Computed values

1. Mo3VTe8 (Pmm2), Sb substituting for Te (site 2 of 4), 1 in 16: DFT-HSE06 (remark: doubtful) total spin moment ms of the cell 2.064 μB, largest atomic spin magnetic moment 1.786 μB
2. V₂NbHfC₄ (R3m), manganese dopant on a vanadium site (site 1 of 4), with 25% manganese: DFT-r2SCAN (remark: doubtful) total spin moment ms of the cell 2.053 μB
3. α-strontium metatantalate, sodium dopant on a strontium site, on 1 of 4 sublattice sites: DFT-r2SCAN total spin moment ms of the cell 1 μB, largest atomic spin magnetic moment 0.146 μB
4. K₄HClBr₂ (P2/m), neutral vacant bromine site (site 2 of 2), 32-atom host supercell: r2SCAN+D3(BJ) total spin moment ms of the cell 1 μB, largest atomic spin magnetic moment 0.018 μB
5. B-type gadolinium(III) oxide, arsenic dopant on an oxygen site (site 3 of 5), on 1 of 18 sublattice sites: DFT-PBEsol total spin moment ms of the cell 83 μB, largest atomic spin magnetic moment 6.862 μB
6. ilmenite-type nickel titanium oxide, lead dopant on a titanium site, on 1 of 8 sublattice sites: DFT-PBEsol (remark: not the ground state) total spin moment ms of the cell 16 μB, largest atomic spin magnetic moment 1.505 μB
7. GaIn₃TeSe₃ (Pmn2₁), neutral selenium antisite on the gallium site, 32-atom host supercell: r2SCAN+D3(BJ)-ATM total spin moment ms of the cell 1 μB, largest atomic spin magnetic moment 0.419 μB
8. gallium(II) sulfide (R3̄m), aluminum dopant on a sulfur site, on 1 of 26 sublattice sites: rVV10 total spin moment ms of the cell 1 μB, largest atomic spin magnetic moment 0.132 μB
9. Sn₂V₂NbS₁₀ (P3̄m1), bismuth dopant on a tin site, on 1 of 6 sublattice sites: optB88-vdW (remark: doubtful) total spin moment ms of the cell 6.306 μB
10. SrSbAsO6 (P312), neutral H interstitial, 27-atom cell: mTASK total spin moment ms of the cell 1 μB, largest atomic spin magnetic moment 0.313 μB
11. Mg2GeO4 (Fd-3m), Si substituting for O, 1 in 32: DFT-r2SCAN total spin moment ms of the cell 2 μB, largest atomic spin magnetic moment 0.591 μB
12. In7AlP8 (Fmm2), neutral P-on-In antisite (site 1 of 3), 32-atom cell: TM total spin moment ms of the cell 0.000 μB, largest atomic spin magnetic moment 0.000 μB
13. W2MoSe2Te4 (P-6m2), neutral W interstitial, 36-atom cell: DFT (LDA) (remark: doubtful) total spin moment ms of the cell 0.450 μB, largest atomic spin magnetic moment 0.094 μB
14. Sn₂ZrSe₆ (P3̄m1), antimony dopant on a selenium site (site 3 of 3), on 1 of 24 sublattice sites: r2SCAN+D3(BJ) (remark: doubtful: the moment doesn't fit the electron count, so bands are partly filled on this k-mesh) total spin moment ms of the cell 0.778 μB, largest atomic spin magnetic moment 0.200 μB
15. PtHf₂S₆ (P3̄m1), iodine dopant on a sulfur site (site 3 of 3), on 1 of 24 sublattice sites: DD-r2SCANH (remark: doubtful) total spin moment ms of the cell 0.500 μB, largest atomic spin magnetic moment 0.050 μB
16. Ga3Se2S (P3m1), P substituting for Se (site 4 of 4), 1 in 12: r2SCAN+rVV10 (remark: doubtful) total spin moment ms of the cell 0.125 μB, largest atomic spin magnetic moment 0.038 μB